{"formula": "hexagonal AlVC₂", "sg": "No. 186", "case": "neutral vacant vanadium site, periodic cell with 32 atoms", "xc": "optB88-vdW", "remark": "doubtful", "M_tot per cell [Bohr magnetons]": 0.136, "largest on-site spin moment [Bohr magnetons]": 0.014}
{"formula": "anhydrite (calcium sulfate)", "sg": "No. 63", "case": "Y atom occupying a Ca lattice site, doped with 16.7% yttrium", "xc": "PBEsol", "remark": "doubtful: the moment doesn't fit the electron count, so bands are partly filled on this k-mesh", "M_tot per cell [Bohr magnetons]": 0.839, "largest on-site spin moment [Bohr magnetons]": 0.529}
{"formula": "SiO2", "sg": "C2", "case": "B substituting for Si (site 1 of 3), 1 in 8", "xc": "PBE", "M_tot per cell [Bohr magnetons]": 1, "largest on-site spin moment [Bohr magnetons]": 0.308}
{"formula": "trigonal ordered SnS₀.₂₅Se₁.₇₅", "sg": "No. 156", "case": "As atom occupying a Se lattice site (site 5 of 7), substitution level 1/21", "xc": "PBE+D3(BJ)", "remark": "doubtful", "M_tot per cell [Bohr magnetons]": 0.189, "largest on-site spin moment [Bohr magnetons]": 0.030}
{"formula": "trigonal SrGaSnH", "sg": "No. 156", "case": "Bi atom occupying a Sn lattice site, substitution level 1/9", "xc": "PBE+D3", "remark": "doubtful", "M_tot per cell [Bohr magnetons]": 0.144, "largest on-site spin moment [Bohr magnetons]": 0.016}
{"formula": "rhombohedral RbLaO₂", "sg": "No. 166", "case": "N atom occupying an O lattice site, substitution level 1/14", "xc": "PBE", "M_tot per cell [Bohr magnetons]": 0.999}
{"formula": "trigonal ordered Cd₀.₅Hg₀.₂₅Zn₀.₂₅Te", "sg": "No. 156", "case": "Bi atom occupying a Te lattice site (next to 3 Hg and 1 Zn), substitution level 1/16", "xc": "HSE06", "remark": "doubtful", "M_tot per cell [Bohr magnetons]": 0.000, "largest on-site spin moment [Bohr magnetons]": 0.000}
{"formula": "hexagonal gallium(II) sulfide", "case": "Ge atom occupying a Ga lattice site, 1-in-16 doping, with +0.8% equibiaxial strain parallel to (0001)", "xc": "LDA", "remark": "doubtful: the moment doesn't fit the electron count, so bands are partly filled on this k-mesh", "M_tot per cell [Bohr magnetons]": 0.554, "largest on-site spin moment [Bohr magnetons]": 0.112}
{"formula": "rhombohedral InGaS₃", "sg": "No. 161", "case": "Sn atom occupying an In lattice site, substitution level 1/6", "xc": "PBE", "remark": "doubtful: the moment doesn't fit the electron count, so bands are partly filled on this k-mesh", "M_tot per cell [Bohr magnetons]": 0.704, "largest on-site spin moment [Bohr magnetons]": 0.083}
{"formula": "P2-sodium cobalt oxide", "case": "Mn atom occupying a Co lattice site, substitution level 1/8", "xc": "AM05", "remark": "doubtful: the moment doesn't fit the electron count, so bands are partly filled on this k-mesh", "M_tot per cell [Bohr magnetons]": 2.144, "largest on-site spin moment [Bohr magnetons]": 2.363}
{"formula": "trigonal ordered Cd₀.₅Hg₀.₅S₀.₅Se₀.₅", "sg": "No. 156", "case": "Sb atom occupying a Se lattice site, substitution level 1/9", "xc": "LDA", "remark": "doubtful: the moment doesn't fit the electron count, so bands are partly filled on this k-mesh", "M_tot per cell [Bohr magnetons]": 0.502, "largest on-site spin moment [Bohr magnetons]": 0.204}
{"formula": "monoclinic ordered Cd₀.₂Zn₀.₈O", "sg": "No. 8", "case": "neutral vacant Zn site (site 2 of 4), periodic cell with 30 atoms", "xc": "PBEsol", "remark": "doubtful: the moment doesn't fit the electron count, so bands are partly filled on this k-mesh", "M_tot per cell [Bohr magnetons]": 1.752, "largest on-site spin moment [Bohr magnetons]": 0.283}
{"formula": "trigonal SnSSe", "sg": "No. 156", "case": "P atom occupying a Se lattice site (site 2 of 3), substitution level 1/12", "xc": "PBE+D3(BJ)", "remark": "doubtful: the moment doesn't fit the electron count, so bands are partly filled on this k-mesh", "M_tot per cell [Bohr magnetons]": 0.778, "largest on-site spin moment [Bohr magnetons]": 0.096}
{"formula": "trigonal CrCl₃ (chromium(III) chloride)", "sg": "No. 153", "case": "neutral vacant Cr site (site 2 of 2), periodic cell with 24 atoms", "xc": "rev-vdW-DF2", "M_tot per cell [Bohr magnetons]": 12, "largest on-site spin moment [Bohr magnetons]": 2.819}
{"formula": "cesium hexaiodostannate double perovskite", "case": "S atom occupying an I lattice site, substitution level 1/24", "xc": "r2SCAN+rVV10", "M_tot per cell [Bohr magnetons]": 1, "largest on-site spin moment [Bohr magnetons]": 0.444}
{"formula": "wurtzite aluminum nitride", "case": "neutral vacant Al site, 48-atom simulation cell, +2.4% equibiaxial strain parallel to (0001)", "xc": "PBEsol", "M_tot per cell [Bohr magnetons]": 3, "largest on-site spin moment [Bohr magnetons]": 0.433}
{"formula": "tetragonal ordered ZnS₀.₅Se₀.₅", "sg": "No. 115", "case": "neutral Zn-on-S antisite defect, periodic cell with 32 atoms", "xc": "PBE+D3(BJ)", "remark": "doubtful", "M_tot per cell [Bohr magnetons]": 1.997}
{"formula": "rhombohedral ordered CoGe₀.₂₅Si₀.₇₅", "sg": "No. 146", "case": "Al atom occupying a Co lattice site (next to 6 Co, 1 Ge and 6 Si), substitution level 1/16", "xc": "PBEsol", "remark": "doubtful", "M_tot per cell [Bohr magnetons]": 0.220, "largest on-site spin moment [Bohr magnetons]": 0.021}
{"formula": "tetragonal ReSTe", "sg": "No. 119", "case": "neutral Re-on-S antisite defect, periodic cell with 24 atoms", "xc": "PBE", "remark": "doubtful: the moment doesn't fit the electron count, so bands are partly filled on this k-mesh", "M_tot per cell [Bohr magnetons]": 2.671, "largest on-site spin moment [Bohr magnetons]": 1.845}
{"formula": "ilmenite-type manganese metastannate", "case": "Cr atom occupying a Sn lattice site, substitution level 1/8", "xc": "PBE", "M_tot per cell [Bohr magnetons]": 2, "largest on-site spin moment [Bohr magnetons]": 4.053}
{"formula": "GeSi3O8", "sg": "Cmmm", "case": "neutral Si vacancy (site 1 of 2), 24-atom cell", "xc": "PBE", "remark": "doubtful: the moment doesn't fit the electron count, so bands are partly filled on this k-mesh", "M_tot per cell [Bohr magnetons]": 3.656, "largest on-site spin moment [Bohr magnetons]": 0.415}
{"formula": "tetragonal ordered Ba₀.₅Sr₀.₅TiO₃", "sg": "No. 107", "case": "N atom occupying an O lattice site (site 2 of 2), doped with 8.33% nitrogen", "xc": "mBJ", "M_tot per cell [Bohr magnetons]": 1, "largest on-site spin moment [Bohr magnetons]": 0.576}
{"formula": "trigonal In₂Ga₃AlN₆", "sg": "No. 156", "case": "Cd atom occupying an Al lattice site, substitution level 1/4", "xc": "PBE", "remark": "doubtful: the moment doesn't fit the electron count, so bands are partly filled on this k-mesh", "M_tot per cell [Bohr magnetons]": 0.744, "largest on-site spin moment [Bohr magnetons]": 0.088}
{"formula": "Li2IrReO6", "sg": "R-3", "case": "neutral Li vacancy, 40-atom cell", "xc": "revPBE", "M_tot per cell [Bohr magnetons]": 0.996, "largest on-site spin moment [Bohr magnetons]": 0.233}